First-principles data

At the DD-RSH-CAM level, a carbon-for-selenium substitution (CSe) in ordered Mg0.25Zn0.75Se in P-43m (ordered alloy) shows a C–Zn nearest-neighbour bond length for charge -2 of 1.95 Å and a displacement of C from the lattice site in charge state -2 of 0.08 Å.